Simulation summary

When the (11-20) surface of Ga3 N2 P1 (P3m1, no. 156) (5.1-Å-thick slab) is calculated with HSE12 (remark: doubtful: it includes the strain energy of another functional's geometry), the surface energy γ is 0.94 J/m^2.

We ran DFT (r2SCAN) on the (1 0 0) surface of Cu3 Sb1 Te4 (I-42m, no. 121) (15.1-Å-thick slab) and found that its surface energy γ is 0.48 J/m^2.

When the (1 0 0) surface of Au1 Cu5 (Cmmm, no. 65) (5.5-Å-thick slab) is calculated with rMS-RPBEl (remark: doubtful: it includes the strain energy of another functional's geometry), the surface energy γ is 1.48 J/m^2.

We ran DFT (r2SCAN) on the (110) surface of ZrTi2Nb2N5 (I4mm) (6.5 Å film) and found that its surface energy γ is 1.46 J/m^2.

When the (100) surface of SrPtAgGa2 (P4/nmm) (6.6 Å film) is calculated with DFT (r2SCAN), the surface energy γ is 0.94 J/m^2.

When the (0 1 0) surface of Mg2 Nb2 O7 (C2/m, no. 12) (4.4-Å-thick slab) is calculated with DFT-PBEsol, the surface energy γ is 0.76 J/m^2.

We ran EAM (force field) on the (1 0 0) surface of Ag1 Au3 (I4/mmm, no. 139) (4.1-Å-thick slab) and found that its surface energy γ is 1.02 J/m^2.

When the (100) surface of Sr2Zn3As2O2 (I4/mmm) (4.1 Å film) is calculated with PET-OMat-S (machine-learned potential), the surface energy γ is 0.69 J/m^2.

We ran vdW-DF3-opt1 on the (1 0 1) surface of N1 Nb1 Zr1 (P4/nmm, no. 129) (9.1-Å-thick slab) (remark: doubtful: it includes the strain energy of another functional's geometry) and found that its surface energy γ is 2.80 J/m^2.

We ran HSEsol on the (1 0 0) surface of Ac1 As1 O1 Zn1 (P4/nmm, no. 129) (6.2-Å-thick slab) (remark: doubtful: it includes the strain energy of another functional's geometry) and found that its surface energy γ is 0.99 J/m^2.

We ran DFT (LDA) on the (10-10) surface of In4 La1 Sc1 Y2 (R-3m, no. 166) (7.6-Å-thick slab) (remark: doubtful: it includes the strain energy of another functional's geometry) and found that its surface energy γ is 1.14 J/m^2.

We ran hybrid DFT (HSE06) on the (010) surface of CoPt5 (Cmmm) (11.6 Å film) (remark: doubtful: it includes the strain energy of another functional's geometry) and found that its surface energy γ is 1.94 J/m^2.

We ran PET-OMat-S (machine-learned potential) on the (11-20) surface of Au1 Ba4 Rh2 Zn1 (P-6m2, no. 187) (4.5-Å-thick slab) and found that its surface energy γ is 0.38 J/m^2.

We ran GAM on the (0 0 1) surface of Ca1 Cs4 F5 (I4/m, no. 87) (4.5-Å-thick slab) (remark: doubtful: it includes the strain energy of another functional's geometry) and found that its surface energy γ is 0.18 J/m^2.

We ran DFT (r2SCAN) on the (1 0 0) surface of Ge2 Hf1 Nb2 Ti1 (I4mm, no. 107) (7.6-Å-thick slab) and found that its surface energy γ is 2.32 J/m^2.

We ran DFT-PBEsol on the (1 0 0) surface of Ge2 Ru1 Zr2 (P4/mbm, no. 127) (12.9-Å-thick slab) and found that its surface energy γ is 2.11 J/m^2.